First-principles data

compound, symmetry, case, functional, remark, result
clean Mo(110) surface, -, "inhibitor layer of tris(dimethylamino)(methyl)silane (bound by SiMe(NMe2)3 → SiC5H15N2* + C2H6N*), slab cell with a surface area of 1.54 nm²", RPBE//r2SCAN+rVV10, r2SCAN+rVV10 missed its lab check on layers' densities and losses, reaction energy per added molecule from 0 to 0.7 per nm² -0.89 eV; reaction energy per added molecule from 0.7 to 1.3 per nm² 0.52 eV; reaction energy per added molecule from 1.3 to 2 per nm² 6.22 eV
amorphous Ga-Zn oxide (Ga:Zn = 2:1), -, "O atom (bonded to 3 Zn; 2.79 Å from the defect) at an O vacancy (charge 0; the missing O was bonded to 1 Ga and 2 Zn; nearest metals Zn at 1.3 Å, Ga at 1.8 Å, Zn at 2.8 Å, Ga at 3.0 Å and Zn at 3.1 Å)", HSE06 on r2SCAN geometries, such values missed their lab check; a learned potential made the glass; includes a lasting rearrangement of the glass, ¹⁷O quadrupole coupling C_Q (eQV_zz/h) 4.62 MHz
fluorinated (-111) surface of monoclinic ZrO2 with 18.0 F atoms per nm², -, "reaction Zr(NMe2)* + F* + Ga(NMe2)3(g) → Zr(NMe2)2* + GaF(NMe2)2(g) at a top Zr atom (originally bonded to already come out onto the surface, 6.4 Å from its site, and has 6 F), after surface restructuring, in a cell of 1.33 nm²", r2SCAN+rVV10, "not checked against measurements; includes a rearrangement of the surface; the surface has many rebuilt forms, and lower ones may exist; the surface is metastable, as it has a lower form", ΔE of ligand uptake 0.21 eV
"freestanding (101)-oriented HfO2 thin film 8 cation layers thick, cut from the ferroelectric orthorhombic Pca2_1 phase", -, "c is the polar axis, 1 O per 36 Å² exchanged for Cl on each surface (2 Cl per O), faces assigned from the as-cleaved polarization", PBEsol on r2SCAN+rVV10 geometries, not checked against measurements, parent-crystal ΔE vs. bulk monoclinic (P21/c) 60.0 meV per cation
rutile GeO2, -, "V_O–As_Ge complex, minimum-energy configuration at every charge state", DD-r2SCAN, the pair may not be bound; not checked against measurements, "relaxation volume (charge state +3, electron reservoir at the VBM) 4.4 Å³; relaxation volume in charge state +3 with the Fermi level at the conduction band minimum 29.5 Å³; strain derivative of the defect formation energy, dE_f/dε, for biaxial tension in the (001) plane, q = +3, EF at the VBM -112 meV/%; dE_f/dε (uniaxial stress ∥ [100], tensile ε > 0, q = +3, EF = E_VBM) -29 meV/%"
α-quartz SiO2(0001) with 9.7 geminal silanols per nm², -, "etch step (*O)SiF3 + COF2(g) → *OCOF + SiF4(g) (COF2 breaking the last Si-O back bond; once the site has reacted with 1 HF), 1.44 nm² cell", transition-state theory on RPBE//r2SCAN+rVV10, r2SCAN+rVV10 missed its lab check on barriers, log10 of the forward rate per vacant site (s⁻¹) from the gas at a reactant partial pressure of 1 Torr and 25 °C -69.7; log10 of the forward rate per vacant site (s⁻¹) from the gas at a reactant partial pressure of 1 Torr and 250 °C -40.2; log10 of the forward rate per vacant site (s⁻¹) from the gas at a reactant partial pressure of 1 Torr and 600 °C -24.3
Ta(HCl)(NH2)Cl* decomposition to Ta(NH2)Cl* and HCl* over the N-terminated (10-11) facet of epsilon-TaN, -, -, r2SCAN+rVV10//rev-vdW-DF2, the same calculation in rev-vdW-DF2 missed its lab check; a reactant or product has no intact minimum; further bonds break past the saddle, "ETS − EIS, with the adsorbed reactant as initial state 0.60 eV"
"Σ3 (112) symmetric tilt grain boundary about the [1-10] axis in CsCl-type NiAl, with P substituting for Al", -, 1.24 at/nm² of solute, PBEsol + Landauer transport, the same calculation in r2SCAN missed its lab check on pure metals' clean boundaries; may not be converged, "ΔγGB (specific resistance change from the clean GB) 0.071 fΩ m²; RA product 0.352 fΩ m²; ⟨R⟩, average electron reflection probability 27.0 %; area-normalized Landauer conductance 0.7674 ×10¹⁵ S/m²"
Si vacancy near the pseudomorphic Si0.75Ge0.25/Si(001) interface, -, "2.1 Å deep in Si0.75Ge0.25, measured from interface 1, 4-fold coordinated by Si", HSE06, one site in one model; this method missed its lab check, "isotropic part of the 29Si hyperfine tensor at the atom with the largest spin, charge state +1 -229.6 MHz"
Ca + I system (two neutral atoms in free space), -, "lowest state found, referenced to the free atoms", scalar-relativistic ωB97M-V, not checked against measurements, pair potential V(r) at r = 0.25 Å 10840.8 eV; pair potential V(r) at r = 0.3 Å 7056.0 eV; pair potential V(r) at r = 0.35 Å 4761.9 eV; pair potential V(r) at r = 0.4 Å 3349.8 eV; pair potential V(r) at r = 0.45 Å 2442.2 eV; pair potential V(r) at r = 0.5 Å 1830.8 eV
gaseous Mo(NtBu)2H2⁻, -, "doublet, anion of: bis(tert-butylimido)dihydridomolybdenum", ωB97X-D3(BJ), -, centre-to-ligand Mo–N distance 1.767 Å; centre-to-ligand Mo–H distance 1.748 Å; angle subtended at Mo by two H atoms 92 deg; H-Mo-N bond angle 109 deg; angle subtended at Mo by two N atoms 124 deg
zinc-blende GaAs, F-43m, "Ru on Ga's site, charge +1, no free-carrier scattering, 1e20 defects/cm³", PBEsol (partly with r2SCAN force constants) + T-matrix and Boltzmann transport, "the same calculation in r2SCAN missed its lab check on dopants that give free carriers; the defect's scattering is probably a little low; from a small supercell, whose images affect the defect strongly", κph at T = 200 K 44.4 W/m·K; κph at T = 400 K 21.9 W/m·K; κph at T = 600 K 14.2 W/m·K
"Si(nPr)(OMe)3 adsorbed on Si(100)-(2×1), with one H on each dimer atom", -, "adsorbed without dissociation, 0.42/nm²", r2SCAN+rVV10, -, shortest nonbonded distance from O of the adsorbed species to H of the substrate surface 2.58 Å
a free-standing (-201) film of 6 cation layers cut from β (C2/m) Ga2O3, -, "indexed on a 12.2 × 3.0 × 5.8 Å cell, 2×1 cell, with 2 HF taken up on each face per 45 Å² cell", one-shot HSE06 on r2SCAN+rVV10 orbitals and geometries, this method missed its lab check; sensitive to the arrangement of H; the k-mesh can miss a band edge, mean bulk-based ionization potential (IP) of the top and bottom surfaces 7.93 eV
ScRh3Si7, R-3c, relaxed using the r2SCAN functional, r2SCAN+SOC + Boltzmann transport with a constant relaxation time, the same calculation in r2SCAN missed its lab check on Hall coefficients for a constant mean free path; the mean Hall coefficient's sign depends on the scattering that is assumed; so anisotropic that a polycrystal's value can lie far from the mean, "ordinary low-field Hall coefficient RH for B ∥ a at 295 K (negative for electrons) 13.9 ×10⁻¹⁰ m³/C; initial slope dρ_H/dB of the ordinary Hall resistivity at 295 K for B ∥ c (negative if electron-like) 1.63 ×10⁻¹⁰ m³/C; ordinary Hall effect (OHE) coefficient averaged over orientations at 295 K (weak field, negative for electrons) 9.81 ×10⁻¹⁰ m³/C"
gas-phase reaction SnCl2 + HCOOH → Sn(HCOO)Cl + HCl, -, -, ωB97M-V//ωB97X-D3(BJ), -, "enthalpy of reaction at 298 K -2.4 kJ mol⁻¹; reaction Gibbs free energy (T = 100 °C, p = 1 bar) 6.9 kJ mol⁻¹; reaction Gibbs free energy (T = 200 °C, p = 1 bar) 9.2 kJ mol⁻¹; reaction Gibbs free energy (T = 300 °C, p = 1 bar) 11.4 kJ mol⁻¹; reaction Gibbs free energy (T = 400 °C, p = 1 bar) 13.4 kJ mol⁻¹"
wurtzite-structure AlN with 8.33% of its cation sites occupied by Lu, -, "(0001) film, εxx = εyy = +2%, single SQS cell (Al44Lu4N48)", LDA, the same calculation in r2SCAN+rVV10 missed its lab check, high-frequency dielectric constant perpendicular to the c axis 4.76; ε∞ (E ∥ c) 4.96
a-In–Ga–Zn–O with cation ratio In:Ga:Zn = 3:1:2, -, "O atom (bonded to 2 In and 2 Zn; 2.46 Å from the defect) (the lower in coupling of 2 such) at interstitial H (charge -1; as H on metal; nearest metals In at 1.8 Å, Zn at 1.8 Å, In at 2.8 Å, Zn at 2.8 Å and Zn at 3.0 Å)", HSE06 on r2SCAN geometries, such values missed their lab check; a learned potential made the glass; usually not the lowest form at this charge; includes a lasting rearrangement of the glass, ¹⁷O quadrupole coupling C_Q (eQV_zz/h) -1.90 MHz
the aqueous cleavage of the Si-Br bond of SiH2(SiH3)-Br (a cluster model of silicon after a halogen's etch) by F⁻, -, "3 further explicit waters, etchant at 1 mol/L, associative path", B3LYP-D4/C-PCM, "this method missed its lab check; rough, as its top isn't a saddle", free energy rise between the two structures that determine the ωB97M-V barrier (25 °C) 36.2 kJ mol⁻¹
elementary step CH3CC* → CH2CC* + H* at the Al/Ir-terminated (110) surface of IrAl, -, -, RPBE//rev-vdW-DF2, -, "ETS − EIS, with the adsorbed reactant as initial state 1.08 eV"
the gas-phase dissociation ZrEtCl3 → ZrEtCl2 + Cl, -, -, B2GP-PLYP-D3(BJ)//ωB97X-D3(BJ), not checked against measurements, 0 K bond dissociation energy 5.15 eV
gaseous BH3(PH3), -, name: trihydrido(phosphine)boron, PBE0-D3(BJ)//ωB97X-D3(BJ), not checked against measurements; the ion is at best metastable; a dipole-bound anion wouldn't show in this basis, EA_ad (anion is a loosely bound fragment complex) -0.20 eV
freestanding (100)-oriented rutile SnO2 (P42/mnm) film 2 cation layers thick, -, uncovered surfaces, r2SCAN+rVV10, not checked against measurements; the k-mesh can miss a band edge, average ionization potential of the two surfaces 8.37 eV; E_vac − E_CBM averaged over both faces 6.03 eV; calculated bandgap energy (counting any surface states) 2.34 eV
TaP, I41md, "free-standing [100] nanowire (d = 1.2 nm), modeled as a periodic Ta12P12 cell of 24 atoms", r2SCAN, "this method missed its lab check on elements' work functions; magnetic here, unlike the bulk, perhaps spuriously; not relaxed again in its lowest spin state", workfunction ϕ 4.48 eV